DFT results

AlBiFe2O6 in R3, +1.5% uniaxial strain along [0001] by PBEsol → volume per atom 10.9 A^3/atom